Compound  System  Functional  Remark  Result
dissociation of adsorbed HCl into adsorbed Cl and H on the Si-terminated (112) surface of tetragonal MoSi2 at an initial fluorine coverage of 9.7 atoms/nm²  1.24 nm² cell  harmonic transition-state theory on optB88-vdW//rev-vdW-DF2  the same calculation in rev-vdW-DF2 missed its lab check on clean surfaces' barriers; the surface itself rearranges; the layer rearranges into a higher form than its reference, and a lower one may exist; may include a further rebuilding of the surface  log10 of the reverse rate constant in s⁻¹ at 300 °C, per site at unit coverages 2.6
breakdown of Mo(C6H6)(CO)3* into Mo(CO)3* and C6H6* on an Mo(110) surface carrying a preadsorbed O layer of 11.4 atoms per nm²  1.75 nm² cell  harmonic transition-state theory on RPBE//rev-vdW-DF2  the layer rearranges into a higher form than its reference, and a lower one may exist; the layer has a lower arrangement that the search missed; the surface itself rearranges; only an estimate, as no saddle converged  log10 of the reverse rate constant in s⁻¹ at 300 °C, per site at unit coverages -8.7
decomposition of the SiN adsorbate to N and Si adatoms on silicon-terminated tetragonal WSi2(112)  -  harmonic transition-state theory on optB88-vdW//rev-vdW-DF2  the same calculation in rev-vdW-DF2 missed its lab check on barriers; the saddle has no imaginary mode on a rigid slab  log10 of the reverse rate constant in s⁻¹ at 300 °C, per site at unit coverages 8.5
Al(CH3)2* + TaCl5* → Al(CH3)2Cl* + TaCl4* step on the (110) surface of Al3Ta with Al termination  -  harmonic transition-state theory on optB88-vdW//rev-vdW-DF2  the same calculation in rev-vdW-DF2 missed its lab check on barriers; the program warned about an electronic state  log10 of the reverse rate constant in s⁻¹ at 300 °C, per site at unit coverages 0.8
reaction TiCpCl3* + H* → TiCl3* + CpH* on Si-terminated C49-TiSi2(021) (axes a < c < b)  -  harmonic transition-state theory on optB88-vdW//rev-vdW-DF2  the same calculation in rev-vdW-DF2 missed its lab check on barriers; the surface itself rearranges; only an estimate, as no saddle converged  log10 of the reverse rate constant in s⁻¹ at 300 °C, per site at unit coverages -0.8
dissociation of H from adsorbed SiH3OC(CH3)(CHC(CH3)(O)), leaving SiH2OC(CH3)(CHC(CH3)(O))* with H* also adsorbed, at Co(0001)  -  harmonic transition-state theory on RPBE//rev-vdW-DF2  the path may rise further; it probably has a faster way to split; only an estimate, as no saddle converged; further bonds break past the saddle  log10 of the reverse rate constant in s⁻¹ at 300 °C, per site at unit coverages 0.6; log10 of the reaction probability per gas-surface collision at 300 °C -11.3
reaction RuHCl(CO)3* + H* → RuCl(CO)3* + H2* on the Ru(0001) surface  -  harmonic transition-state theory on RPBE//rev-vdW-DF2  only an estimate, as no saddle converged  log10 of the reverse rate constant in s⁻¹ at 300 °C, per site at unit coverages 9.0
CoCl2* dissociation to CoCl* + Cl* on the CoAl(110) surface exposing both Al and Co  -  harmonic transition-state theory on r²SCAN+rVV10//rev-vdW-DF2  the same calculation in rev-vdW-DF2 missed its lab check on barriers; the energy of spin polarization is rev-vdW-DF2's; the program warned about an electronic state; may be off by tenths of an eV, from the treatment of spin; may be too high, as its change with spin is borrowed; it probably has a faster way to split; no saddle was found on the path; the slab's lower magnetic state isn't used  log10 of the reverse rate constant in s⁻¹ at 300 °C, per site at unit coverages 7.8
the reaction SiBr3I* → SiBr2I* + Br* on Si-terminated Mo3Si(110)  -  harmonic transition-state theory on RPBE//rev-vdW-DF2  DFT didn't follow the whole path  log10 of the reverse rate constant in s⁻¹ at 300 °C, per site at unit coverages -0.6; log10 of the reaction probability per gas-surface collision at 300 °C -8.1
reaction WBr5* + Al* → WBr4* + AlBr* on the W(110) surface  -  harmonic transition-state theory on rev-vdW-DF2  this method missed its lab check on barriers; the saddle has no imaginary mode on a rigid slab; close to its periodic image, so may depend on the cell's size; further bonds break past the saddle  log10 of the reverse rate constant in s⁻¹ at 300 °C, per site at unit coverages 5.7
Si2H6* dissociation to SiH3SiH2* + H* on Si/Rh(111) with 9.9 Si atoms/nm²  1.01 nm² cell  harmonic transition-state theory on RPBE//rev-vdW-DF2  -  log10 of the reverse rate constant in s⁻¹ at 300 °C, per site at unit coverages 2.5; log10 of the reaction probability per gas-surface collision at 300 °C -7.1
reaction IrCl3* + Al* → IrCl2* + AlCl* on the Ir(111) surface  -  harmonic transition-state theory on optB88-vdW//rev-vdW-DF2  the same calculation in rev-vdW-DF2 missed its lab check on barriers; a bond is so stretched that an adsorbate may be little more than its pieces  log10 of the reverse rate constant in s⁻¹ at 300 °C, per site at unit coverages -0.2
iodine loss from adsorbed SiHI3 (SiHI3* → SiHI2* + I*) on the Ni/Si-terminated NiSi(010) slab with bulk axes b < a < c  -  harmonic transition-state theory on optB88-vdW//rev-vdW-DF2  the same calculation in rev-vdW-DF2 missed its lab check on barriers; a bond is so stretched that an adsorbate may be little more than its pieces; a reactant or product has no intact minimum  log10 of the reverse rate constant in s⁻¹ at 300 °C, per site at unit coverages 11.4
SiClF3_ads → SiF3_ads + Cl_ads on silicon-terminated NbSi2(10-12)  -  harmonic transition-state theory on RPBE//rev-vdW-DF2  -  log10 of the reverse rate constant in s⁻¹ at 300 °C, per site at unit coverages 1.3; log10 of the reaction probability per gas-surface collision at 300 °C -11.2